DFT results

Crystal; Space group; Case; Theory; Remark; ⁷³Ge isotropic HF parameter a [MHz]; ⁷³Ge anisotropic hf coupling A_aniso (A∥ = A_iso + 2A_aniso) [MHz]
zinc-blende SiGe; -; Si vacancy, an ordered alloy, charge -3, spin 1/2, about C2v symmetry, nucleus: Ge with 4 Si at 2.40 to 2.41 Å, 4.16 Å from the atom with the most spin, mean of 4 alike; HSE06; the isotropic part lacks core polarization; -6.37; -1.01
diamond-cubic Ge; Fd-3m; vacancy of Ge next to a vacancy of Ge, at the measured lattice, charge -3, spin 1/2, about C1 symmetry, nucleus: Ge with 3 Ge at 2.49 to 2.53 Å, 4.28 Å from the atom with the most spin; DD-PBE0 on HSE06 geometries; "probably depends on the cell's size; sensitive to the k-mesh; rough, as it's sensitive to the k-mesh; the isotropic part lacks core polarization"; -13.4; -1.07